Simulation summary

We ran OFR2 on VCu2 (space group Cmcm) (remark: doubtful: it includes the strain energy of another functional's geometry) and found that its energy of formation is 0.2 eV per atom.
We ran PET-OMAD-S (machine-learned potential) on Hf6ZrNbN8 (space group P3m1) and found that its energy of formation is -1.8 eV per atom.
When HgZn7S7Te (space group Pm) is calculated with r2SCAN+SOC (remark: doubtful: it includes the strain energy of another functional's geometry), the energy of formation is -0.8 eV per atom.
When Ti2CoZn (space group P4/mmm) is calculated with r²SCAN, the energy of formation is -0.2 eV per atom.
We ran PBEsol on α-Rb2Te (space group Pnma) and found that its energy of formation is -1.0 eV per atom.
When Sr4Mg3 (space group I4/mmm) is calculated with vdW-DF3-opt2 (remark: doubtful: it includes the strain energy of another functional's geometry), the energy of formation is 0.0 eV per atom.
We ran PBEsol on NaReF6 (space group Fm-3m) and found that its energy of formation is -2.4 eV per atom.
We ran PBEsol on Cd4HgS4Se (space group R3m) and found that its energy of formation is -0.5 eV per atom.
When Nb2MoGe6 (space group C222) is calculated with PBEsol, the energy of formation is -0.4 eV per atom.
We ran PET-MAD-S 1.6 (machine-learned potential) on W5As4 (space group I4/m) and found that its energy of formation is 0.0 eV per atom.
When SrPt4Ga2 (space group P4_2/mnm) is calculated with MACE-MPA-0 (machine-learned potential), the energy of formation is -0.7 eV per atom.
When Cu2Al2S2TeSe (space group Pm) is calculated with HSE06, the energy of formation is -0.7 eV per atom.
When Ba2AgSi (space group R3m) is calculated with PBEsol, the energy of formation is -0.3 eV per atom.
We ran LDA on Ba2GeO2Te2 (space group P2_1/m) (remark: doubtful: it includes the strain energy of another functional's geometry) and found that its energy of formation is -1.9 eV per atom.
We ran PET-MAD-S 1.6 (machine-learned potential) on Ba6Zn6Ge3SnSi2 (space group P-62m) and found that its energy of formation is -0.6 eV per atom.
When Si2SeS (space group P1) is calculated with r2SCAN+rVV10, the energy of formation is -0.4 eV per atom.